{"compound": "alpha-Al2O3", "space_group": "R-3c", "system": "Cl diffusing interstitially, path: the lowest for long-range travel, charge +1", "method": "HSE06", "remark": "not checked against measurements", "migration barrier [eV]": 1.69}
{"compound": "clean (111) surface of copper", "system": "reaction HfCp(NMe2)3 → C11H22HfN3* + H* (by C-H scission; HfCp(NMe2)3 = (cyclopentadienyl)tris(dimethylamido)hafnium) at a full inhibitor layer of butanethiol (bound by BuSH → C4H9S* + ½ H2; 6.1 per nm²), cell footprint 1.48 nm², gas pressure set to 10 Pa", "method": "transition-state theory on rev-vdW-DF2//r2SCAN+rVV10", "remark": "not checked against measurements; a surface atom is drawn up, over an unknown barrier; from a constrained structure, not a true saddle; the final products' energy is unknown; with estimated vibrations", "log10 of the net rate per site in s⁻¹, ignoring competing reactions (150 °C)": -48.3, "log10 of the net rate per site in s⁻¹, ignoring competing reactions (250 °C)": -39.5, "log10 of the net rate per site in s⁻¹, ignoring competing reactions (350 °C)": -33.6}
{"compound": "clean (11-20)-oriented AlN surface", "system": "reaction Sc (adatom) + Al (top layer) → Sc (top layer) + Al (adatom) (incorporation of an adatom), 1.07 nm² simulation cell", "method": "RPBE//r2SCAN+rVV10", "remark": "not checked against measurements; includes a rearrangement of the surface", "incorporation energy (negative if favourable) [eV]": -1.48}
{"compound": "β-Si3N4(0001) with 6.0 NH2 and 6.0 NH per nm²", "system": "Si atom (in H2ISi; bonded to 2 H and I, and to N of the surface) of the adsorbed product of the step N-H* + SiH2I2 → N-SiH2I* + HI, coverage 0.67 per nm²", "method": "PBEsol ΔSCF on r2SCAN+rVV10 geometries", "remark": "its lab check passed, but had no case like this; the product may have lower forms", "core-level Si 2p3/2 binding energy (from the vacuum level of the adsorbate-free surface, calibrated to one measured line) [eV]": 105.56, "core-level Si 2p3/2 binding-energy shift (relative to the substrate's own line) [eV]": 1.01}
{"compound": "vacuum-separated HfO2 (010) slab containing 4 cation planes and constructed from the nonpolar orthorhombic structure (space group Pbcn)", "system": "Miller indices referred to a 4.9 × 5.7 × 5.2 Å cell, clean surface", "method": "r2SCAN+rVV10", "remark": "not checked against measurements", "surface stress along the cell's 4.90 Å edge (positive if tensile) [N/m]": 1.02, "surface stress perpendicular to the cell's 4.90 Å edge (positive if tensile) [N/m]": 3.39, "magnitude of the shear surface stress along the cell's 4.90 Å edge [N/m]": 4.63}
{"compound": "amorphous oxide with a metal composition of In:Ga:Zn = 1:2:1", "system": "O atom (bonded to 1 In, 1 Ga and 2 Zn at 1.94 to 2.35 Å), defect-free, melt-quenched sample 1", "method": "HSE06 on r2SCAN geometries", "remark": "such values missed their lab check; a learned potential made the glass", "quadrupole coupling C_Q of ¹⁷O [MHz]": -2.65}
{"compound": "fluorine-passivated Si(100)-2×1 surface with a single F on every dimer atom", "system": "C atom (in C5H5N; bonded to H, N and C, and to Si of the surface) of reacted pyridine (inserted into a surface Si-Si bond), adsorbate coverage of 0.85 per nm²", "method": "r2SCAN ΔSCF on r2SCAN+rVV10 geometries", "remark": "not checked against measurements; other products may be lower", "core-level C 1s binding-energy shift (relative to C bonded to H, N and C in gaseous pyridine) [eV]": -0.08, "initial-state part of the C 1s shift (relative to C bonded to H, N and C in gaseous pyridine) [eV]": 2.06, "final-state (screening) part of the C 1s shift (relative to C bonded to H, N and C in gaseous pyridine) [eV]": -2.14}
{"compound": "gaseous Rh(PMe3)", "system": "name: (trimethylphosphine)rhodium", "method": "PBE0-D3(BJ)//ωB97X-D3(BJ)", "remark": "not checked against measurements", "vertical ionization energy [eV]": 6.18, "adiabatic ionization energy [eV]": 6.00}
{"compound": "a regular Si-Si bond near the interface of nitrided SiO2 on Si(001)", "system": "1.2 Å into the Si from interface 1, total charge +1, reaction: Si-H-Si → Si-Si + H on a nearby anion", "method": "r2SCAN + harmonic transition-state theory", "remark": "one path at one site in one model; only H's modes are counted; no tunnelling; not checked against measurements", "kinetic isotope effect on the forward rate, hydrogen over deuterium (at 125 °C)": 1.4, "kinetic isotope effect on the forward rate, hydrogen over deuterium (at 400 °C)": 1.4, "kinetic isotope effect on the reverse rate, hydrogen over deuterium (at 125 °C)": 4.7, "kinetic isotope effect on the reverse rate, hydrogen over deuterium (at 400 °C)": 2.5}
{"compound": "nitrided SiO2 on Si0.75Ge0.25(110) strained to Si", "system": "Si atom (bonded to 1 N at 1.81 Å, 2 Si at 2.32 to 2.44 Å and 1 Ge at 2.55 Å; 0.5 Å into the Si0.75Ge0.25 from the interface) in a stack", "method": "PBEsol ΔSCF on HSE06 geometries", "remark": "atoms' shifts narrowly missed their lab check; one small model of the interface; the frozen core made Si's shifts 12% too large in test molecules", "core-level Si 2p binding-energy shift (relative to the mean line inside the Si0.75Ge0.25) [eV]": 0.92, "initial-state part of the Si 2p shift (relative to the mean line inside the Si0.75Ge0.25) [eV]": 0.74, "final-state (screening) part of the Si 2p shift (relative to the mean line inside the Si0.75Ge0.25) [eV]": 0.18}
{"compound": "bare W(110)", "system": "O atom (bonded to C, and to 3 W of the surface) of intact adsorbed acetone, coverage 0.88 per nm²", "method": "r2SCAN ΔSCF on r2SCAN+rVV10 geometries", "remark": "not checked against measurements", "core-level O 1s binding-energy shift (relative to O bonded to C in gaseous acetone, after adding the adsorbate-free surface's work function) [eV]": -1.05, "initial-state part of the O 1s shift (relative to O bonded to C in gaseous acetone, after adding the adsorbate-free surface's work function) [eV]": 3.06, "final-state (screening) part of the O 1s shift (relative to O bonded to C in gaseous acetone, after adding the adsorbate-free surface's work function) [eV]": -4.11}
{"compound": "amorphous SiO2 with 4.1 OH/nm²", "system": "tetrakis(dimethylamido)hafnium adsorbed on a full inhibitor layer of methanesulfonic acid (bound by MeSO3H + OH* → CH3SO3* + H2O; 3.4 per nm²), less one molecule per cell,, 1.45 nm² periodic slab model", "method": "transition-state theory on optB88-vdW//r2SCAN+rVV10", "remark": "not checked against measurements; one patch of a glass that a learned potential made; the slab has a lower form; with estimated vibrations", "log10 of the rate constant of molecular desorption in s⁻¹ (150 °C)": 12.2}
{"compound": "Al(CH3)2Br* fragmentation step giving Al(CH3)Br* + CH3* on an Al3Sc(111) slab with an Al/Sc mixed termination", "method": "rev-vdW-DF2", "Al-C distance in the transition state (breaking bond) [Å]": 2.37, "magnitude of the transition state's imaginary frequency (rigid slab) [cm-1]": 148, "net Bader charge on the adsorbate in the transition state [e]": -1.02, "zero-point correction to the forward barrier [eV]": -0.03}
{"compound": "the reaction Ir(CH2CHCH2)* + O* → Ir(CH2CCH2)* + OH* on Ir(211)", "method": "rev-vdW-DF2", "C-H distance in the transition state (breaking bond) [Å]": 1.34, "H-O distance in the transition state (forming bond) [Å]": 1.26, "magnitude of the transition state's imaginary frequency (rigid slab) [cm-1]": 1365, "net Bader charge on the adsorbate in the transition state [e]": -0.59, "zero-point correction to the forward barrier [eV]": -0.17}
{"compound": "pristine RuAl(110)", "system": "surface Al atom (bonded to 6 Ru and 3 Al, and to Cl of the adsorbate; level with the adsorbate-free surface's top heavy atom; one of 2 alike) beside reacted SiMe2Cl2 (split into C2H6Si (on Ru) and 2 × Cl (on Al and Ru)), adsorbate coverage of 1.00 per nm²", "method": "r2SCAN ΔSCF on r2SCAN+rVV10 geometries", "remark": "its lab check passed, but had no case like this; its calibration, in a metal, may not carry over; other products may be lower", "core-level Al 2p3/2 binding energy (from the Fermi level, calibrated to one measured line) [eV]": 72.23}
{"compound": "ZrO2", "space_group": "P42/nmc", "system": "tetragonal structure, in tension along [001], other stresses relaxed", "method": "HSE06 on r2SCAN geometries", "remark": "past the first instability in r2SCAN; on a coarse k-mesh that may miss the band edges", "band gap (at r2SCAN's highest stress) [eV]": 6.04}
{"compound": "reaction 6 Al(N(CH3)2)3(g) + TiCpCl3(g) → Al3Ti(s) + 3 AlCl(g) + 18 CH3NCH2(g) + 5/2 C2H2(g) + 9 H2(g)", "method": "r2SCAN+rVV10//rev-vdW-DF2", "remark": "this method missed its lab check, putting depositions too far uphill", "electronic reaction energy [eV]": 39.75, "reaction free energy with each gas at 1 bar (200 °C) [eV]": 17.64, "reaction free energy with each gas at 1 bar (300 °C) [eV]": 13.77, "reaction free energy with each gas at 1 bar (400 °C) [eV]": 9.88}
{"compound": "P at the [1-210](10-13) STGB in hcp Ru (tilt axis [1-210], boundary plane (10-13))", "system": "A = 0.67 nm² per solute", "method": "r²SCAN", "remark": "not checked against measurements; the host has moments that may be an artifact", "free-surface segregation energy from a substitutional site in bulk Ru (negative if bound) (solute at its most stable site on either fracture surface) [eV]": -3.21}
{"compound": "amorphous Ta2O5 with 4.7 OH per nm²", "system": "reaction Ru(tmm)(CO)3 → Ru(tmm)(CO)2* + CO (Ru(tmm)(CO)3 = tricarbonyl(trimethylenemethane)ruthenium) at a full inhibitor layer of (dimethylamino)trimethylsilane (bound by SiMe3(NMe2) + H* → SiC3H9* + C2H7N; 3.9 per nm²), 1.27 nm² cell, gas at 10 Pa", "method": "transition-state theory on r2SCAN+rVV10", "remark": "not checked against measurements; from a constrained structure, not a true saddle; one patch of a glass that a learned potential made; the slab has a lower form; with estimated vibrations", "Arrhenius activation energy of the reaction from the adsorbed state (250 °C) [eV]": 5.91, "log10 of the prefactor of the reaction from the adsorbed state in s⁻¹ (250 °C)": 12.8, "log10 of the rate constant of the reaction from the adsorbed state in s⁻¹ (250 °C)": -44.1, "log10 of the reaction probability per collision (250 °C)": -57.6}
{"compound": "InGaZnO4 in a low-density amorphous state at 5.53 g/cm³", "system": "Zn atom (bonded to 5 O; 2.86 Å from the defect) at interstitial H (charge +1; as a hydroxyl; nearest metals Ga at 2.4 Å, Ga at 2.6 Å, Zn at 2.6 Å, Zn at 2.9 Å and Ga at 3.0 Å)", "method": "HSE06 on r2SCAN geometries", "remark": "such values missed their lab check; a learned potential made the glass", "quadrupole coupling C_Q of ⁶⁷Zn [MHz]": -10.8}
{"compound": "amorphous oxide with a metal composition of In:Ga:Zn = 4:2:3", "system": "O atom (bonded to 2 In and 2 Zn; 2.86 Å from the defect) at an O vacancy holding one H (charge -1; as H on metal; the missing O was bonded to 2 In and 1 Ga; nearest metals In at 1.9 Å, In at 2.1 Å, Ga at 2.9 Å, In at 3.1 Å and Ga at 3.2 Å)", "method": "HSE06 on r2SCAN geometries", "remark": "such values missed their lab check; a learned potential made the glass; it may ionize in a larger cell; metals trap two of the electrons, and in HSE06 such forms are almost never as stable as charge +1; includes a lasting rearrangement of the glass", "quadrupole coupling C_Q of ¹⁷O [MHz]": -3.19}
{"compound": "ordinary oxygen site in the vicinity of the interface of amorphous HfO2 on amorphous InGaZnO4", "system": "4.0 Å into the amorphous InGaZnO4 from interface 1, total charge +1, reaction: O-H → H on another O, sought towards the channel's middle", "method": "HISS", "remark": "one path at one site in one model; an end point may not be fully relaxed; may include a change elsewhere in the stack; the path dips below its start; the reactants have a lower arrangement; the start differs between HSE06 and r2SCAN; not checked against measurements", "forward barrier [eV]": 0.20, "reaction energy (final less initial state) [eV]": -0.14}
{"compound": "reaction Co(tmeda)Cl2* → CoCl2* + tmeda* on Al/Co-terminated CoAl(110)", "system": "tmeda: tetramethylethylenediamine", "method": "harmonic transition-state theory on RPBE//rev-vdW-DF2", "remark": "may include the slab's own magnetism; only an estimate, as no saddle converged", "log10 of the forward rate constant in s⁻¹ (200 °C)": 5.6, "log10 of the forward rate constant in s⁻¹ (300 °C)": 7.0, "log10 of the forward rate constant in s⁻¹ (400 °C)": 8.0, "log10 of the backward rate constant in s⁻¹ (300 °C, per site at unit coverages)": 7.8, "log10 of the reaction probability per collision from the gas (300 °C)": -11.0}
{"compound": "Ge-H bond oxidation by aqueous HO2⁻ (SiGe cluster model Ge(SiH3)(OH)2-H)", "system": "single-step oxidation in 1 M etchant, 3 extra water molecules treated explicitly", "method": "ωB97M-V/C-PCM//B3LYP-D4", "remark": "this method missed its lab check; probably too high, as this functional overestimates saddles with a long O-O bond; ωB97M-V's barriers for Ge and SiGe are far above those from measured etch rates", "Gibbs energy barrier at 25 °C (largest rise from the reactants or any minimum reached first) [kJ/mol]": 94.3, "log10 of the Eyring rate per bond in s⁻¹ (25 °C, 1 mol/L of etchant)": -3.7}